Relaxed structures from a DFT study of Mg substituting for Ni at the Σ9 (221)[1-10] symmetric tilt grain boundary in CsCl-type NiAl

They can include metastable forms and reference structures, such as a clean host or a free molecule. Learned potentials proposed many of the starting structures, and made any amorphous part.

A bicrystal and its third vector (Al84MgNi83), relaxed in r2SCAN:
168
Lattice="6.075 6.075 0.0003 -6.075 6.075 0.0003 -0.0001 0.0015 27.7984" pbc="T T T"
Al -4.054 4.289 0.31
Al -0.003 4.289 0.307
Al 4.049 4.289 0.31
Ni -0.002 2.106 1.281
Ni -4.053 6.518 1.345
Ni -0.002 6.518 1.342
Ni 4.048 6.518 1.345
Ni -2.028 8.181 1.28
Ni 2.023 8.181 1.28
Al -2.027 5.585 2.285
Al 2.022 5.585 2.285
Al -0.002 11.657 2.284
Al -2.026 2.74 2.739
Al 2.022 2.74 2.74
Ni -4.052 4.205 2.74
Ni -0.002 4.206 2.736
Ni 4.047 4.205 2.74
Al -0.002 8.813 2.737
Ni -0.002 1.587 3.655
Ni -2.03 7.67 3.656
Ni 2.025 7.67 3.655
Al -4.052 6.262 4.007
Al -0.002 6.262 4.004
Al 4.047 6.262 4.007
Ni -2.029 4.809 4.535
Ni 2.024 4.809 4.536
Ni -0.002 10.884 4.536
Al -0.002 3.52 5.031
Al -2.028 9.596 5.041
Al 2.023 9.596 5.041
Ni -2.027 2.166 5.436
Ni 2.022 2.166 5.436
Ni -0.003 8.245 5.423
Al -2.028 6.881 5.947
Al 2.023 6.882 5.947
Al -0.003 0.804 5.95
Ni -4.053 5.541 6.415
Ni -0.003 5.537 6.407
Ni 4.048 5.541 6.415
Al -2.03 4.185 6.915
Al 2.024 4.185 6.915
Al -0.003 10.26 6.915
Ni -0.003 2.833 7.389
Ni -2.028 8.908 7.41
Ni 2.023 8.908 7.41
Al -4.053 7.57 7.835
Al -0.003 7.575 7.813
Al 4.048 7.57 7.834
Ni -2.031 6.215 8.349
Ni 2.025 6.215 8.348
Ni -0.003 0.138 8.353
Al -4.063 4.864 8.806
Al -0.003 4.852 8.788
Al 4.057 4.863 8.806
Ni -2.035 3.535 9.308
Ni 2.029 3.535 9.308
Ni -0.003 9.604 9.303
Al -0.003 2.135 9.771
Al -2.03 8.195 9.797
Al 2.024 8.195 9.797
Ni -0.003 6.848 10.097
Ni 4.074 6.88 10.149
Ni -4.08 6.881 10.15
Al -2.121 5.565 10.817
Al 2.115 5.565 10.817
Al -0.003 11.665 10.891
Ni -4.069 4.096 11.126
Ni -0.003 4.123 11.097
Ni 4.063 4.096 11.126
Al -2.023 2.826 11.669
Al 2.017 2.827 11.669
Al -0.003 8.932 11.663
Ni -0.002 1.728 12.323
Ni -2.029 7.776 12.35
Mg -0.003 6.202 12.404
Ni 2.023 7.777 12.351
Ni -4.078 6.202 12.465
Ni 4.072 6.203 12.464
Al -2.001 9.885 13.636
Al 1.996 9.887 13.635
Al -0.003 3.708 13.701
Al -2.172 5.763 13.733
Al 2.167 5.761 13.732
Al -0.003 11.851 13.669
Al -4.051 7.862 14.218
Al 4.044 7.862 14.217
Al 0 7.977 14.308
Ni -0.003 5.675 15.149
Ni -2.024 3.973 15.21
Ni 2.018 3.973 15.21
Ni -0.003 10.107 15.242
Ni -4.066 5.643 15.289
Ni 4.06 5.643 15.289
Al -0.003 0.513 16.214
Al -2.013 6.555 16.223
Al 2.007 6.555 16.222
Al -0.003 3.352 16.688
Ni -0.003 7.942 16.695
Ni -4.045 7.955 16.663
Ni 4.039 7.955 16.663
Al -2.024 9.421 16.678
Al 2.018 9.421 16.677
Ni -2.032 4.488 17.601
Ni 2.026 4.487 17.601
Ni -0.003 10.581 17.605
Al -4.054 5.901 17.942
Al 4.048 5.901 17.942
Al -0.003 5.886 17.952
Ni -0.003 1.283 18.466
Ni -2.023 7.347 18.467
Ni 2.017 7.347 18.466
Al -2.032 2.557 18.973
Al 2.026 2.557 18.973
Al -0.003 8.643 18.981
Ni -0.003 3.911 19.378
Ni -2.028 9.996 19.377
Ni 2.022 9.996 19.376
Al -2.027 5.277 19.893
Al 2.021 5.277 19.893
Al -0.003 11.36 19.896
Ni -4.048 6.614 20.346
Ni -0.003 6.614 20.346
Ni 4.042 6.614 20.346
Al -0.003 1.892 20.85
Al 2.021 7.97 20.85
Al -2.026 7.971 20.85
Ni -2.027 3.248 21.339
Ni 2.021 3.248 21.339
Ni -0.003 9.33 21.342
Al -4.051 4.588 21.779
Al -0.003 4.587 21.778
Al 4.046 4.588 21.779
Ni -2.027 5.944 22.304
Ni 2.021 5.944 22.304
Ni -0.003 12.018 22.305
Al -4.052 7.292 22.728
Al -0.003 7.294 22.728
Al 4.047 7.292 22.727
Ni -0.003 2.534 23.238
Ni -2.028 8.61 23.24
Ni 2.023 8.61 23.24
Al -2.028 3.952 23.715
Al 2.023 3.952 23.715
Al -0.002 10.028 23.717
Ni -4.052 5.305 24.099
Ni -0.002 5.304 24.096
Ni 4.047 5.305 24.099
Al -0.002 0.497 24.819
Al -2.027 6.572 24.818
Al 2.022 6.572 24.818
Ni -4.052 8.039 25.031
Ni -0.002 8.04 25.032
Ni 4.047 8.039 25.031
Al -0.003 3.271 25.581
Al -2.028 9.347 25.583
Al 2.023 9.347 25.583
Ni -2.027 4.366 26.236
Ni 2.022 4.366 26.236
Ni -0.003 10.442 26.237
Ni -4.052 5.97 26.409
Ni -0.003 5.97 26.407
Ni 4.047 5.97 26.41
Al -2.028 2.268 27.517
Al 2.023 2.269 27.518
Al -0.003 8.343 27.517
Al -0.003 0.328 27.562
Al -2.027 6.403 27.562
Al 2.022 6.403 27.561
